Calculated properties

## amorphous In-Ga-Zn-O (In:Ga:Zn = 1:3:6), O atom (of a hydroxyl; neighbours Ga at 1.93 Å (which has 4 O), Zn at 2.09 Å (4 O); H at 0.971 Å; 0.97 Å from the defect) at interstitial H (charge +1; as a hydroxyl; nearest metals Ga at 2.5 Å, Zn at 2.6 Å, In at 3.0 Å, Zn at 3.0 Å and Zn at 3.1 Å), smeared by 1 eV, energy axis anchored to the peak position measured for ZnO
r2SCAN with a full core hole results
remark: not checked against measurements; a learned potential made the glass
σ_peak of the O K-edge absorption (single peak): 1.92 Mb

## 4H-SiC (space group P63mc), C on Si's site next to Mg on Si's site, 4H polytype, charge 0, spin 1, on the hexagonal site of Si and the quasi-cubic site of Si, about C1 symmetry, nucleus: Mg with 4 C at 2.09 to 2.21 Å, part of the defect, 3.12 Å from the atom with the most spin
r2SCAN on HSE06 geometries results
remark: the ground state is unsure; the isotropic part lacks core polarization
isotropic hyperfine constant a(²⁵Mg): 2.89 MHz
anisotropic ²⁵Mg hyperfine coupling constant b (A∥ = a + 2b): -1.37 MHz

## Ga2O3 (amorphous), O atom (neighbours Ga at 1.85 Å (which has 5 O), Ga at 1.92 Å (4 O), Ga at 1.96 Å (4 O); 2.35 Å from the defect) at an O vacancy holding one H (charge -1; as H on metal; the missing O was bonded to 3 Ga; nearest metals Ga at 1.5 Å, Ga at 1.7 Å, Ga at 2.0 Å, Ga at 3.1 Å and Ga at 3.3 Å)
LAK on r2SCAN geometries results
remark: such values missed their lab check; a learned potential made the glass; metals trap two of the electrons
¹⁷O quadrupole coupling constant (C_Q): 5.33 MHz
EFG asymmetry parameter η: 0.44

## hcp Ru (10-11)[1-210] symmetric tilt grain boundary containing Sb, Ru substitutional site, 1.9 Å off the boundary plane, 1 solute/0.66 nm²
r²SCAN results
remark: this method missed its lab check
E_seg vs. substitutional solute in bulk Ru (E_seg < 0: segregation favored): -0.05 eV

## corundum (Al2O3), C(Al)-Cl(O), charge +1, spin 1/2, about C1 symmetry, nucleus: O with 1 C at 1.35 Å and 2 Al at 1.87 to 2.17 Å, 1.35 Å from the atom with the most spin
r2SCAN on HSE06 geometries results
nuclear quadrupole coupling constant of ¹⁷O: -8.81 MHz
net spin within the atom's Voronoi cell: 0.050 electrons

## β-phase Si3N4 (0001) surface with areal densities of 6.0 NH2/nm² and 6.0 NH/nm², band of the symmetric N-H stretch of NH2 bonded to Si (one mode per cell) at the reacting site after the step N-H* + HfBr4 → N-HfBr3* + HBr, 1.5 nm² per periodic cell
rev-vdW-DF2 results
remark: such values missed their lab check in r2SCAN+rVV10; the product may have lower forms
harmonic wavenumber: 3394 cm^-1

## amorphous In-Ga-Zn-O (In:Ga:Zn = 2:1:1), O atom (neighbours Ga at 1.93 Å (which has 5 O), Zn at 1.98 Å (4 O), In at 2.25 Å (5 O), In at 2.37 Å (5 O); 2.55 Å from the defect) at an O vacancy (charge 0; the missing O was bonded to 1 In, 1 Ga and 1 Zn; nearest metals Ga at 1.4 Å, In at 1.8 Å, Zn at 2.0 Å, In at 3.6 Å and In at 3.8 Å), smeared by 1 eV, energy axis anchored to the peak position measured for ZnO
LAK with a full core hole on r2SCAN geometries results
remark: such values missed their lab check; a learned potential made the glass
leading-edge position of the O K-edge XAS at σ_abs = 0.25 Mb: 531.48 eV
intensity-weighted mean energy of the O K-edge absorption (528–548 eV): 538.53 eV
oxygen K-edge absorption peak energy (1st of 4 peaks): 533.5 eV
O K-edge NEXAFS peak energy (2nd peak out of 4): 536.7 eV
oxygen K-edge NEXAFS peak position (3rd peak out of 4): 540.5 eV
location of the 4th of 4 maxima in the O K-edge absorption cross-section: 543.5 eV

## gaseous SiF(OSiH3), name: fluoro(siloxo)silicon
binary-encounter-Bethe (BEB) theory on G0W0 levels//ωB97X-D3(BJ) results
remark: not checked against measurements
electron energy at the ionization cross section maximum: 78 eV

## amorphous In-Ga-Zn-O (In:Ga:Zn = 2:1:3), O atom (bonded to 4 Zn; 3.18 Å from the defect) at an O vacancy holding one H (charge -1; as H on metal; the missing O was bonded to 2 In and 1 Ga; nearest metals In at 1.9 Å, Ga at 1.9 Å, In at 2.4 Å, Zn at 2.6 Å and Zn at 3.3 Å)
LAK on r2SCAN geometries results
remark: such values missed their lab check; a learned potential made the glass; it may ionize in a larger cell; metals trap two of the electrons, and in HSE06 such forms are almost never as stable as charge +1
¹⁷O quadrupole coupling constant (C_Q): -2.81 MHz

## Zr (space group P63/mmc), Mn migration by the interstitial mechanism
optB86b-vdW on r2SCAN geometries results
remark: not checked against measurements
transition-state solution energy of Mn, highest saddle, vs. elemental bulk Mn: 1.48 eV

## pristine GaN (10-10) facet, Al atom (in C2H5Al; bonded to C, and to 2 N and Ga of the surface) of reacted AlEt3 (split into C2H5Al (on Ga and N) and 2 × C2H5 (on Ga)), θ = 1.01 nm⁻²
r2SCAN ΔSCF on r2SCAN+rVV10 geometries results
remark: not checked against measurements; other products may be lower
ΔE_B(Al 2p3/2) vs. gas-phase Al(C2H5)3 (Al bonded to 3 C): 0.22 eV
initial-state part of the Al 2p3/2 shift (relative to Al bonded to 3 C in gaseous AlEt3): 1.90 eV
final-state (screening) part of the Al 2p3/2 shift (relative to Al bonded to 3 C in gaseous AlEt3): -1.68 eV

## F⁻ attack on a GeH2(SiH3)-SiH3 cluster representing SiGe with Ge–Si bond rupture in aqueous medium, no added explicit water, 1 mol L⁻¹ etchant, direct reaction path bypassing any adduct
r2SCAN-D4/SMD//B3LYP-D4 results
remark: this method missed its lab check; no saddle was found, so a constrained structure stands in for it; with so few waters the separated reactants lie too high, so the etchant seems too reactive
free-energy barrier from the separated reactants for Ge–F bond formation and Ge–Si bond cleavage at 25 °C: 96.5 kJ/mol

## dehydrated a-SiO2 surface carrying free OH groups (1.4 per nm²) alongside strained, exposed Si atoms, C atom (bonded to H, 2 C and Mg; C-C 1.42 Å, C-Mg 2.33 Å; one of 5 alike) of intact adsorbed MgCp2, θ = 0.69 nm⁻²
r2SCAN ΔSCF on r2SCAN+rVV10 geometries results
remark: not checked against measurements; one small patch, and a learned potential made the glass; the surface is metastable, as it has a lower form; partly dissociated, with a bond stretched by over 18%; at best metastable, as a reacted form is lower
ΔBE(C 1s) vs. C bonded to H, 2 C and Mg in MgCp2(g): 0.31 eV
initial-state part of the C 1s binding-energy shift relative to C bonded to H, 2 C and Mg in gas-phase MgCp2: 0.94 eV
ΔE_FS(C 1s) relative to C bonded to H, 2 C and Mg in gaseous Mg(C5H5)2: -0.63 eV

## CaF2 (space group Fm-3m), O on F's site next to O on F's site, in its lowest form at each charge
HSE results
remark: the supercell may bias an open shell's anisotropy; not checked against measurements
ΔE^f (q = +1, E_F = E_v, hydrostatic, ΔV/V_0 = -1.5%): 61 meV
ΔE^f (q = +1, E_F = E_v, hydrostatic, ΔV/V_0 = +1.5%): -61 meV
E_f(ε) − E_f(0) for charge state q = +1 with E_F at the VBM, biaxial strain ε = -2% in the (001) plane, most favorable orientation: 117 meV
E_f(ε) − E_f(0) for charge state q = +1 with E_F at the VBM, biaxial strain ε = +2% in the (001) plane, most favorable orientation: -108 meV
change in defect formation energy at -1% strain under uniaxial stress along [110] for charge state +1, most favorable orientation, Fermi level at the VBM: 13 meV
change in defect formation energy at +1% strain under uniaxial stress along [110] for charge state +1, most favorable orientation, Fermi level at the VBM: -34 meV

## amorphous In-Ga-Zn oxide (In:Ga:Zn = 1:4:1), Zn atom (bonded to 4 O; 3.30 Å from the defect) at an O vacancy (charge 0; the missing O was bonded to 1 In and 2 Ga; nearest metals Ga at 1.3 Å, In at 1.9 Å, Ga at 2.0 Å, Zn at 3.3 Å and Ga at 3.4 Å)
LAK on r2SCAN geometries results
remark: such values missed their lab check; a learned potential made the glass
electric quadrupole interaction constant C_Q(⁶⁷Zn): -25.8 MHz

## gaseous InMe(tBu), name: (tert-butyl)(methyl)indium
binary-encounter-Bethe (BEB) theory on Hartree-Fock orbitals with an ωB97M-V threshold results
remark: this method missed its lab check
σ_max (total electron-impact ionization): 18.4 Å²

## monoclinic HfO2, Zr(Hf)-Cu(i), charge-state-specific ground-state geometry
r²SCAN results
remark: not checked against measurements
algebraically smallest eigenvalue of P_ij, the elastic dipole tensor, in the -1 charge state with E_F at the valence-band edge (positive if the crystal expands): 9.0 eV
intermediate principal component of the defect elastic dipole in charge state -1, Fermi energy at the valence-band maximum, positive for a defect that expands the host: 13.5 eV
P_max(q = -1, E_F = E_VBM), largest eigenvalue of the elastic dipole tensor (positive = expansion): 21.5 eV

## (110) face of tungsten, initially clean, with 7.1 Cl per nm² added, one impact of a neutral 25 eV Ar atom, incident along the normal, aimed at a point 0.1 Å from the highest atom, which is Cl, on a line that passes 0.08 Å from Cl 1.9 Å above the top and 1.30 Å from W 0.1 Å below the top, slab at 0 K, depths below the host's highest atom, negative above it
r2SCAN molecular dynamics results
remark: one trajectory, not a mean
increase in potential energy at t = 1.2 fs: -0.01 eV
increase in potential energy at t = 7.1 fs: 0.09 eV
increase in potential energy at t = 13.1 fs: 1.20 eV
increase in potential energy at t = 19.4 fs: 7.26 eV
increase in potential energy at t = 24.2 fs: 12.53 eV
increase in potential energy at t = 36 fs: 13.88 eV

## surface reaction SiH3N(CH3)2(a) → N(CH3)2(a) + SiH3(a) on Si-terminated Mo3Si(110) with O preadsorbed at 16.3 atoms nm⁻², slab cell with a surface area of 1.35 nm²
harmonic transition-state theory on RPBE//rev-vdW-DF2 results
remark: the surface itself rearranges; the layer rearranges into a lower form than its reference; it may split as it lands; the barrier may be too high, as the path starts above the reactants' lowest state; counts from the reactant's rearranged layer; the top may be too high, as its layer is in a higher form than the reactant's; the search may have missed a lower arrangement of the layer; may include a further rebuilding of the surface; may be too fast, as any rise to the separated fragments isn't counted
log10 of the forward rate constant in s⁻¹ at 200 °C: -17.3
log10 of the forward rate constant in s⁻¹ at 300 °C: -12.1
log10 of the forward rate constant in s⁻¹ at 400 °C: -8.4

## polar Pca2₁ phase of Hf0.5Zr0.5O2 with 6.25 cat.% Ca and compensating vacancies on 3.12% of O sites, (001) film, -2% biaxial strain, Hf15Zr15Ca2O62 SQS cell, homogeneous polarization switching with polar and spacer layers interchanged
r2SCAN+rVV10 results
remark: this method missed its lab check; real films switch at far lower fields
homogeneous-switching coercive field from the path's steepest slope, forward: 8.8 MV/cm
ideal coercive field from the steepest point of the switching energy profile, backward: 3.5 MV/cm

## Al2Ti (space group Cmmm), interstitial N next to a vacancy of Ti, with the a axis shorter than b
r2SCAN + defect scattering theory results
remark: not checked against measurements
Δρ_0,avg/c in the dilute limit: 58.3 μΩ cm per at.%
specific residual resistivity along the a axis (dilute limit): 41.7 μΩ cm per at.%
dilute-limit defect resistivity per at.% for current along b: 61.4 μΩ cm per at.%
c-axis residual resistivity per atomic percent in the dilute limit: 71.8 μΩ cm per at.%

## rhombohedral Bi2Te3 (space group No. 166), Rh(Bi), under the most favourable growth conditions for the dopant, Δμ_Rh = -0.8 eV and Δμ_Bi = -0.2 eV relative to the elemental phases
r2SCAN+rVV10 with HSE06 band edges results
remark: not checked against measurements
defect formation energy ΔH_D,q (q = 0, E_F = E_V): 1.06 eV
energy of defect formation with the Fermi level at the gap centre: 1.06 eV

## rupture of the Zr–O linkage of ZrF3–OSi(OH)3 (a molecular model of zirconium silicate) on reaction with H3PO4 in water, 3 additional explicit H₂O, etchant at 1 mol L⁻¹, path starting with binding of the new group at the metal center
B3LYP-D4/C-PCM results
remark: this method missed its lab check; the metal has fewer neighbors than in many solids, so may react far more easily than its film; the metal may hold too few waters; ωB97M-V's barriers on metals are below measured ones; forms with a further bridge, which can be much lower, were left out
ΔG at 25 °C from the lower to the upper of the two points defining the ωB97M-V barrier: 40.0 kJ/mol

## gaseous V(NtBu)Br3, name: tribromo(tert-butylimido)vanadium
binary-encounter-Bethe (BEB) theory on G0W0 levels//ωB97X-D3(BJ) results
remark: not checked against measurements
total EI cross section (70 eV): 29.5 Å²
total EI cross section (100 eV): 28.3 Å²
total EI cross section (200 eV): 22.0 Å²
total EI cross section (500 eV): 12.7 Å²
total EI cross section (1000 eV): 7.68 Å²